anatase hafnium oxide by MS2 (remark: doubtful: it includes the strain energy of another functional's geometry) → formation energy from the elements -3.68 eV per atom [experiment: HfO2 (phase not stated): formation enthalpy -271 kcal/mol (298 K)]
MgTiGeO$_{5}$ [Amm2] by r2SCAN+rVV10 (remark: doubtful: it includes the strain energy of another functional's geometry) → formation energy from the elements -2.70 eV per atom
Si$_{2}$GeO$_{6}$ [C2] by r²SCAN (remark: doubtful: it includes the strain energy of another functional's geometry) → formation energy from the elements -2.60 eV per atom
Cs$_{4}$HgP$_{2}$ [R-3m] by LDA (remark: doubtful: it includes the strain energy of another functional's geometry) → formation energy from the elements -0.43 eV per atom
Cs$_{2}$CuBiCl$_{6}$ [P4/mmm] by MACE-MPA-0 (machine-learned potential) → formation energy from the elements -1.37 eV per atom
SnGeSb$_{4}$Se$_{8}$ [P2/m] by r²SCAN → formation energy from the elements -0.06 eV per atom
Hg$_{2}$ZnTe$_{3}$ [Imm2] by GGA-PBE (remark: doubtful: it includes the strain energy of another functional's geometry) → formation energy from the elements -0.24 eV per atom
AlIn2GaAs2Bi2 [Pmm2] by GGA-PBEsol → formation energy from the elements -0.05 eV per atom